Task: estimate the HSE06 hybrid DFT result for Rb2AgAsF6 (Fm-3m).
Answer: computed smallest direct gap 4.693 eV

Task: estimate the BLYP result for LaAsO4 (I41/amd).
Answer: computed smallest direct gap 4.095 eV